Task: estimate the DFT (LDA) result for Hf<sub>5</sub>Sn<sub>3</sub> (P6<sub>3</sub>/mcm).
Answer: electronic density of states near the Fermi level (within about 0.4 eV) 0.631 states/eV per atom

Task: estimate the DFT-PBEsol result for the (101) Sc<sub>4</sub>ZrNi<sub>5</sub> surface (P4/mmm) (9.2-Å-thick slab).
Answer: electronic density of states near the Fermi level (within about 0.2 eV) 0.843 states/eV per atom